DFT results

Task: estimate the r²SCAN result for monoclinic Sn4Ni2Co [C2/m].
Answer: modulus of rigidity (G) 55 GPa and E-modulus 143 GPa